DFT results

| compound | method | remark | result |
|---|---|---|---|
| one Mn atom on free-standing graphene with a single C vacancy whose 3 rim atoms are replaced by N | RPBE on r2SCAN+rVV10 geometries | the same calculation in r2SCAN+rVV10 missed its lab check | binding energy at the most stable site, relative to the free atom (positive = bound) 3.31 eV; ETS (through-sheet penetration, free atom = 0) -1.26 eV; energy at the most stable site relative to an adatom on the pristine sheet -3.55 eV; transition-state energy for passing through the sheet, relative to an adatom on the pristine sheet -1.49 eV |
| single iron adatom on a suspended pristine graphene membrane | RPBE on r2SCAN+rVV10 geometries | the same calculation in r2SCAN+rVV10 missed its lab check | binding energy at the most stable site, relative to the free atom (positive = bound) -0.02 eV; ETS (through-sheet penetration, free atom = 0) 6.46 eV |
| one Li adatom on free-standing monolayer 1H-MoS₂ with two S vacancies, one per face at the closest possible separation, under 4% biaxial tensile strain | rev-vdW-DF2 on r2SCAN+rVV10 geometries | the same calculation in r2SCAN+rVV10 missed its lab check | binding energy at the most stable site, relative to the free atom (positive = bound) 2.69 eV; ETS (through-sheet penetration, free atom = 0) -0.05 eV; energy at the most stable site relative to an adatom on the pristine sheet -0.37 eV; transition-state energy for passing through the sheet, relative to an adatom on the pristine sheet 2.26 eV |
| one In atom on free-standing monolayer 1H-WSe2 with a vacancy of one W and all its six Se neighbours | HSE06+rVV10 on r2SCAN+rVV10 geometries | the same calculation in r2SCAN+rVV10 missed its lab check; the empty opening is metastable | binding energy at the most stable site, relative to the free atom (positive = bound) 6.15 eV; energy at the most stable site relative to an adatom on the pristine sheet -5.27 eV |
| single Pt atom on freestanding 1T-PtS₂ monolayer with one S vacancy in the top S layer | RPBE on r2SCAN+rVV10 geometries | the same calculation in r2SCAN+rVV10 missed its lab check | binding energy at the most stable site, relative to the free atom (positive = bound) 4.48 eV; ETS (through-sheet penetration, free atom = 0) -0.77 eV; energy at the most stable site relative to an adatom on the pristine sheet -1.96 eV; transition-state energy for passing through the sheet, relative to an adatom on the pristine sheet 1.76 eV |
| isolated Li atom on a suspended pristine 1T-PtS₂ monolayer | r2SCAN+rVV10 | this method missed its lab check | binding energy at the most stable site, relative to the free atom (positive = bound) 2.23 eV; ETS (through-sheet penetration, free atom = 0) 0.44 eV; adsorption energy at the most stable site relative to bulk Li, negative if more stable than the bulk -0.61 eV; energy relative to bulk Li at the transition state for passing through 2.06 eV |
| one ruthenium atom on an unsupported, defect-free monolayer of 1H-TaS₂ | rev-vdW-DF2 | the same calculation in r2SCAN+rVV10 missed its lab check | binding energy at the most stable site, relative to the free atom (positive = bound) 6.06 eV; ETS (through-sheet penetration, free atom = 0) -3.18 eV; adsorption energy at the most stable site relative to bulk Ru, negative if more stable than the bulk 1.11 eV; energy relative to bulk Ru at the transition state for passing through 3.98 eV |
| one Al atom on a free-standing graphene membrane with a F-terminated nanopore made by removing one six-membered ring, with 6 rim atoms bearing one F each | RPBE on r2SCAN+rVV10 geometries | the same calculation in r2SCAN+rVV10 missed its lab check; a lower state that displaces an atom of the sheet isn't counted | binding energy at the most stable site, relative to the free atom (positive = bound) 0.53 eV; energy at the most stable site relative to an adatom on the pristine sheet 0.12 eV |
| Na adatom on free-standing 1H-MoS₂ monolayer with a MoS_6 vacancy, one Mo removed with all six nearest S | rev-vdW-DF2 on r2SCAN+rVV10 geometries | the same calculation in r2SCAN+rVV10 missed its lab check; the empty opening is metastable | binding energy at the most stable site, relative to the free atom (positive = bound) 2.94 eV; ETS (through-sheet penetration, free atom = 0) -2.51 eV; energy at the most stable site relative to an adatom on the pristine sheet -1.75 eV; transition-state energy for passing through the sheet, relative to an adatom on the pristine sheet -1.32 eV |
| Y on free-standing graphene with an N_4 divacancy (N substituting rim carbons) | rev-vdW-DF2 on r2SCAN+rVV10 geometries | the same calculation in r2SCAN+rVV10 missed its lab check | binding energy at the most stable site, relative to the free atom (positive = bound) 8.26 eV; ETS (through-sheet penetration, free atom = 0) -5.90 eV; energy at the most stable site relative to an adatom on the pristine sheet -6.56 eV; transition-state energy for passing through the sheet, relative to an adatom on the pristine sheet -4.21 eV |
| one Hf atom on free-standing monolayer 1H-WS2 with O in place of one S of the upper face | rev-vdW-DF2 on r2SCAN+rVV10 geometries | the same calculation in r2SCAN+rVV10 missed its lab check; a lower state that displaces an atom of the sheet isn't counted | binding energy at the most stable site, relative to the free atom (positive = bound) 3.66 eV; energy at the most stable site relative to an adatom on the pristine sheet -1.64 eV |
| one Sc atom on free-standing pristine monolayer 1H-MoSe2 | RPBE on r2SCAN+rVV10 geometries | the same calculation in r2SCAN+rVV10 missed its lab check; a lower state that displaces an atom of the sheet isn't counted | binding energy at the most stable site, relative to the free atom (positive = bound) 1.30 eV |
| one Zn atom on free-standing monolayer 1H-WS2 with two neighbouring S vacancies in the upper face | HSE06+rVV10 on r2SCAN+rVV10 geometries | the same calculation in r2SCAN+rVV10 missed its lab check | binding energy at the most stable site, relative to the free atom (positive = bound) 0.83 eV; ETS (through-sheet penetration, free atom = 0) 3.29 eV; energy at the most stable site relative to an adatom on the pristine sheet -0.63 eV; transition-state energy for passing through the sheet, relative to an adatom on the pristine sheet 3.48 eV |
| lone Cr atom on a one-layer-thick, defect-free h-BN membrane without a substrate | HSE06+rVV10 on r2SCAN+rVV10 geometries | the same calculation in r2SCAN+rVV10 missed its lab check | binding energy at the most stable site, relative to the free atom (positive = bound) 0.19 eV; ETS (through-sheet penetration, free atom = 0) 6.37 eV |
| one Se atom on free-standing graphene with a six-atom hole (one ring) | r2SCAN+rVV10 | barely checked against measurements | binding energy at the most stable site (relative to the free atom, positive if bound) 6.72 eV |
| one tin atom on an unsupported, defect-free monolayer of 1H-MoS₂ | HSE06+rVV10 on r2SCAN+rVV10 geometries | the same calculation in r2SCAN+rVV10 missed its lab check | binding energy at the most stable site, relative to the free atom (positive = bound) 1.15 eV; ETS (through-sheet penetration, free atom = 0) 4.49 eV |